Simulation summary

r²SCAN+rVV10 predicts that Sr2La4As3O2 (I4/mmm) has a ⟨ε_2^inter⟩ (800–2500 nm) of 10.
r²SCAN+rVV10 predicts that C7NBrF4 (Pna21) has an E(VB) − E(VB−1) of 0.00 eV.
r²SCAN gives Pd8AuSb2 (C2/m) a DOS at the Fermi level of 0.48 per eV per atom.
r²SCAN predicts that Ba2Pd2Ga (Fdd2) has a real part of the relative permittivity at 633 nm of -4.8 and an imaginary permittivity ε″ at 633 nm of 12.
r²SCAN gives Mg8Ga2Si (C2/m) a distance between the nearest magnesium and gallium atoms of 2.74 Å and a distance between the nearest magnesium and silicon atoms of 2.78 Å.
r²SCAN+rVV10 gives Sr3LaBi4Cu2O12 (P1) an elastic modulus c24 of -0.5 GPa, an elastic modulus c25 of 1.6 GPa, an elastic modulus c26 of 1.5 GPa, an elastic modulus c34 of -1.8 GPa, an elastic modulus c35 of 2.2 GPa and an elastic modulus c36 of 2.1 GPa.
r²SCAN+rVV10 predicts that CaAgIn2Br5 (Cmc21) has a ΔE_hull of 64 meV/atom, a crystal binding energy relative to isolated atoms of 3.19 eV per atom and a crystallographic density D_x of 4.68 g/cm^3.
r²SCAN gives K2Na3InO4 (Pnnm) a conduction-band effective mass along c of 0.39 m₀, an electron effective mass m_e* along the b direction of 0.40 m₀ and an electron mass parallel to the a-axis of 0.41 m₀.